We ran DFT-HSE06 on H-decorated O vacancy near the interface of amorphous ZrO2 on amorphous Al2O3 (in the amorphous Al2O3, 0.1 Å away from interface 1) (remark: one site in one model; the defect moves or rebonds away from this site; includes a wider rearrangement of the stack; this method missed its lab check) and found that its trap energy ET − EV for the +1/0 transition, with respect to the a-ZrO2 valence band is 4.22 eV. When interstitial O near the interface of amorphous ZrO2 on amorphous SiO2 (0.8 Å into the amorphous ZrO2 from interface 1, bonded to 2 O at charge +2, bonded to 3 Zr at charge -2) is calculated with HISS (remark: one site in one model; the defect moves or rebonds away from this site; not converged with the cell's size; its depth differs with its charge; the same calculation in HSE06 missed its lab check), the trap energy ET − EV for the +2/0 transition, with respect to the a-ZrO2 valence band is 1.82 eV and the trap energy ET − EV for the 0/-2 transition, with respect to the a-ZrO2 valence band is 2.23 eV.